DFT results

HgCdTe2 in Cm, holes in the valence band by r2SCAN + SOC (remark: The undoped crystal's own electrons and holes change the coefficient by 10 μV/K or more up to 10¹⁸ per cm³ at 300 K, up to 10¹⁹ at 600 K and up to 10¹⁹ at 900 K, and the second set's often at heavier doping and lower temperature too. Those values, of which some even have their sign reversed, hang on the gap, and on giving electrons and holes the same relaxation time. r2SCAN usually makes a gap too narrow. HSE06 gives these bands a gap of 0.46 eV) -> maximum power factor divided by relaxation time at 300 K 4.8 ×10¹⁰ W/(m K² s), maximum power factor divided by relaxation time at 600 K 14 ×10¹⁰ W/(m K² s), maximum power factor divided by relaxation time at 900 K 26 ×10¹⁰ W/(m K² s)
NiN2Se2 in C2/m, holes by r2SCAN + SOC (remark: The undoped crystal's own electrons and holes change the coefficient by 10 μV/K or more up to 10²⁰ per cm³ at 300 K, up to 10²⁰ at 600 K and up to 10²⁰ at 900 K, and the second set's often at heavier doping and lower temperature too. Those values, of which some even have their sign reversed, hang on the gap, and on giving electrons and holes the same relaxation time. r2SCAN usually makes a gap too narrow. HSE06 gives these bands a gap of 0.30 eV) -> maximum power factor divided by relaxation time at 300 K 2.9 ×10¹⁰ W/(m K² s), maximum power factor divided by relaxation time at 600 K 5.5 ×10¹⁰ W/(m K² s), maximum power factor divided by relaxation time at 900 K 8.5 ×10¹⁰ W/(m K² s)
BaCaMgBi2 in Cmc21, electrons by HSE06 + SOC -> maximum power factor divided by relaxation time at 300 K 3.5 ×10¹⁰ W/(m K² s), maximum power factor divided by relaxation time at 600 K 10 ×10¹⁰ W/(m K² s), maximum power factor divided by relaxation time at 900 K 20 ×10¹⁰ W/(m K² s)
argentous fluoride (AgF) in P6_3/mmc, holes in the valence band by HSE06 + SOC -> maximum power factor divided by relaxation time at 300 K 32 ×10¹⁰ W/(m K² s), maximum power factor divided by relaxation time at 600 K 53 ×10¹⁰ W/(m K² s), maximum power factor divided by relaxation time at 900 K 65 ×10¹⁰ W/(m K² s)